r²SCAN on HSE06 geometries gives La on Hf's site next to Y on Hf's site in HfO2 (Pca21) (charge -1, spin 1/2, about C1 symmetry, nucleus: La with 8 O at 2.29 to 3.08 Å, part of the defect, 2.29 Å from the atom with the most spin) (remark: this charge is never the stable one; the electron may be partly the host's own) a net spin within the atom's Voronoi cell of 0.036 electrons.